DFT results

compound	space group	system	functional	remark	theoretical band gap [eV]	experiment
YNaC2O6	C2, monoclinic	-1.6% axial strain in the [100] direction	r²SCAN	-	5.35	-
K2SeBr6	Fm-3m	-	PBEsol+D3(BJ)	-	1.17	-
CdC6	P6/mmm	at 4.5 GPa	DFT-LDA	-	0.00	-
Mo2SeTe3	-	two-dimensional (2D) nanosheet, uniaxial ε = -1% along the shortest lattice translation	HSE	-	1.68	-
ScLaMgO4	I4mm, tetragonal	-	DFT-LDA	-	2.65	-
Pb2SiSe4	P21/c, monoclinic	+1% axial strain in the [001] direction	HSE06@PBE	-	2.33	-
rhombohedral Ni3Se2	-	-	r²SCAN	-	0.00	-
TaZr3Hf2N6	P3m1, trigonal	-	r²SCAN	-	0.00	-
SnGeSTe	R3m, rhombohedral	(0001) plane strained biaxially by -3.6%	B3LYP	doubtful: the run may have ended in a false, metastable or unconverged electronic or spin state	0.00	-
Sn2CaSrO6	P4/mmm, tetragonal	-	GGA-PBE	-	1.15	-
NbTaRb2O6	Fm-3m, cubic	lattice fixed to that of K2TaNbO6	PBE0	-	3.83	-
BAl2N3	Immm, orthorhombic	-	HSE	-	3.60	-
1T-HfSe2	-	-	HSE03	-	0.71	band gap 1.1 eV
perovskite CrYO3	-	(100) in-plane biaxial strain of +2%, no out-of-plane cell relaxation	r²SCAN	not the ground state	2.02	-
SiSn	P63mc, hexagonal	-	revTPSS	-	0.23	-
NbGe2Sb	R3m, rhombohedral	-	GGA-PBEsol	-	0.00	-
Sn2AlTaO6	P4/mmm	-	GGA-PBE	-	1.24	-
Ti3NbB4	Pm	-3.6% biaxial strain in the (010) plane	r²SCAN	-	0.00	-
GaInP2	Pmn21, orthorhombic	+3% shear, axes [001] and [100]	HSE06@PBE	-	1.70	unstrained GaInP2 (phase not stated): band gap 1.8 eV
As4S3Se3	Cm, monoclinic	-	PBE+D3	-	0.75	As4S3Se3 (amorphous): optical gap 2.0 eV
AlScN2	P4/mmm, tetragonal	-	GGA-PBEsol	-	0.63	-
MgB2ZrO6	R-3	-2.25% biaxial strain in the (0001) plane, other dimensions held	GLLB-SC	-	7.80	-
B3NP2	P3m1	+0.75% uniaxial strain along [11-20]	HSE06@PBE	-	1.28	-
VPbO3	Pm-3m, cubic	lattice fixed to that of PbSbO3	PW91	-	0.00	-
TiHfO4	P21, monoclinic	(001) plane strained biaxially by -0.75%	GGA-PBE	-	2.54	TiHfO4 (orthorhombic, Pbcn): optical gap 3.42 eV (film, annealed, indirect allowed transition, XPS Hf:Ti 0.38:0.62, optical absorption)
Zr2PbBaO6	Cm, monoclinic	-	r²SCAN	-	4.03	-
cubic ZrCoF6	Fm-3m, cubic	(110) plane strained biaxially by +2%	DFT-LDA	-	0.00	-
MgGeO2	P4mm, tetragonal	P = 1.5 GPa	GLLB-SC	-	3.03	-
Mo2F5	C2/c, monoclinic	-	r²SCAN	not the ground state	1.50	-
Pt2SrPbO6	P-6m2, hexagonal	-	BLYP	-	1.01	-
AlGa4P5	Cm, monoclinic	-	GGA-PBEsol	-	1.54	-
Ag3MnNi4	I4/mmm, tetragonal	-	GGA-PBEsol	-	0.00	-